DFT results

Q: What does PBEsol (partly with r2SCAN force constants) + T-matrix and Boltzmann transport give for In(Ga) in GaP (neutral defects at 1e20 cm⁻³) (remark: the same calculation in r2SCAN missed its lab check)?
A: The phonon thermal conductivity at 300 K with the defect's mass mismatch but unchanged force constants is 58.0 W/(m·K) and the κ_L (300 K, defect IFC perturbation only) is 80.3 W/(m·K).

Q: What does r2SCAN+rVV10 give for one Ar atom in AlN glass (TS for passage through one cell's bottleneck, a ring of 6 Al and 6 N, centre 1.91 Å from the closest atom of the undisturbed matrix, closest approach of Ar to Al 2.25 Å) (remark: a learned potential made the glass; bonds of the glass change; a lower path may be missing)?
A: The net atomic charge on Ar (Bader) is -0.22 e, the maximum atomic displacement of the glass is 0.88 angstrom, the host strain energy is 2.83 eV and the ΔE_strain remaining in the host after gas removal is 0.05 eV.

Task: estimate the HSE06 (relaxed in HSE06) result for self-trapped holes (a peroxide at charge +2) in amorphous InGaZnO4 of low density (4.75 g/cm³) (on atoms within a few Å of an O site at the top of the valence band, originally bonded to Zn at 1.92 Å, Zn at 1.94 Å, In at 2.12 Å) (remark: a learned potential made the glass; not checked against measurements, and a related check on crystals missed; one site in one model; includes a lasting rearrangement of the glass).
Answer: (+2/0) thermodynamic transition level below the conduction band edge 1.82 eV, (+2/+1) thermodynamic transition level below the conduction band edge 1.60 eV, (+2/0) thermodynamic transition level above the valence band edge 0.81 eV and (+2/+1) thermodynamic transition level above the valence band edge 1.03 eV

Task: estimate the RPBE//rev-vdW-DF2 result for SiF2I on the Si/Ti-terminated C54 TiSi2(131) surface (a < b < c setting) (remark: the same calculation in rev-vdW-DF2 missed its lab check).
Answer: formation energy relative to HF(g), SiH4(g), HI(g) and H2(g) -3.98 eV

Q: What does CCSD(T)//ωB97X-D3(BJ) give for gaseous GeF(NH2)3 (name: triaminofluorogermane) (remark: not checked against measurements; the ion is at best metastable)?
A: The EA (adiabatic) is -0.54 eV and the first VDE of the corresponding monoanion is 1.64 eV.

Q: What does optB88-vdW//rev-vdW-DF2 give for the Mo(111) surface with adsorbed Mo(CH3C(O)CHC(CH2)O) (remark: the same calculation in rev-vdW-DF2 missed its lab check)?
A: The ΔE_f [Mo(s), CH4(g), H2O(g), H2(g) reference] is 2.44 eV.

Task: estimate the r2SCAN with HSE06 band edges result for Mn(Cu) in cuprite (Cu2O) (remark: this method missed its lab check on levels).
Answer: zero-phonon energy for hole capture at a centre of charge 0 1.41 eV, d_FC (hole capture, initial charge state 0) 0.09 eV and full width at half maximum of the emission band at 300 K for hole capture at charge 0 0.16 eV

Task: estimate the r2SCAN+rVV10 result for the etch step (*Ge)3GeH + NH3(g) → (*Ge)2GeH(NH2) + *GeH (NH3 breaking the Ge-Ge back bond) on Ge(111) with a monolayer of H (one on each outermost Ge atom) (lateral cell size: 1.25 nm²).
Answer: Δμ_⊥ per cell (initial surface → TS, outward positive) 0.24 e Å, TS Hirshfeld charge (reacting N atom) -0.22 e, TS Hirshfeld charge (reacting H atom) -0.02 e and change in outward dipole moment per cell from the initial surface to the adsorbed products 0.05 e Å

Task: estimate the r2SCAN+rVV10 result for a surface Ni atom (bonded to 9 Ni; level with the surface's top heavy atom; one of 16 alike) of bare (111)-oriented nickel surface.
Answer: length of the shortest nickel–nickel bond 2.44 angstrom and longest Ni-Ni bond distance 2.45 angstrom

Task: estimate the r2SCAN ΔSCF result for an In atom (neighbours O at 2.08, 2.13, 2.14, 2.17, 2.23 and 2.27 Å; nearest metal Ga at 2.98 Å; 3.66 Å from the defect) at an O vacancy (charge +2; the missing O was bonded to 2 In and 1 Ga; nearest metals In at 2.1 Å, In at 2.4 Å, Ga at 2.6 Å, Ga at 3.6 Å and In at 3.7 Å) in amorphous indium-gallium oxide (1:1 In:Ga) (remark: not checked against measurements; a learned potential made the glass; includes a lasting rearrangement of the glass; without the cell's charged background, about 0.2 eV higher per unit of positive charge).
Answer: In 3d BE shift vs. mean In BE of the defect-free film -0.63 eV

Q: What does ωB97M-V//ωB97X-D3(BJ) give for gaseous Ta(NMe2) (name: (dimethylamido)tantalum)?
A: The ΔE_el(triplet → quintet) is 0.55 eV.

Q: What does r2SCAN meta-GGA give for an O atom (bonded to 1 In, 1 Ga and 2 Zn; 2.50 Å from the defect) at interstitial H (charge -1; as a hydroxyl; nearest metals In at 2.3 Å, Zn at 2.5 Å, In at 2.6 Å, Zn at 2.8 Å and In at 2.9 Å) in amorphous In-Ga-Zn oxide (In:Ga:Zn = 4:2:3) (remark: such values missed their lab check; a learned potential made the glass; metals trap two of the electrons, and in HSE06 such forms are almost never as stable as charge +1; includes a lasting rearrangement of the glass)?
A: The C_Q (e²qQ/h) of ¹⁷O is -2.86 MHz and the quadrupolar asymmetry parameter η_Q is 0.80.